{"formula": "YFe2GeP", "sg": "I4mm", "case": "neutral yttrium vacancy (VY), 25 atoms per supercell, pure elements as reference", "xc": "vdW-DF-cx", "remark": "doubtful: it includes the strain energy of another functional's geometry", "formation energy [eV]": 4.81}
{"formula": "WMoRuNi", "sg": "Pmmm", "case": "neutral nickel-on-tungsten antisite (NiW), 32 atoms per supercell, pure elements as reference", "xc": "vdW-DF-cx", "remark": "doubtful: it includes the strain energy of another functional's geometry", "formation energy [eV]": 0.47}
{"formula": "Rb2AgCl7", "sg": "C2/m", "case": "neutral Rb vacancy, 40-atom cell, from the pure elements", "xc": "r²SCAN+rVV10", "formation energy [eV]": 5.91}
{"formula": "ZrMoAl6", "sg": "P4/mmm", "case": "neutral interstitial oxygen atom (O_i), 32 atoms per supercell, pure elements as reference", "xc": "vdW-DF-cx", "remark": "doubtful: it includes the strain energy of another functional's geometry", "formation energy [eV]": -1.83}